{"formula": "Nb2SnB", "sg": "No. 194", "xc": "r2SCAN meta-GGA", "bulk modulus [GPa]": 160}
{"formula": "Nb3VMo4", "sg": "No. 47", "xc": "r2SCAN meta-GGA", "bulk modulus [GPa]": 227}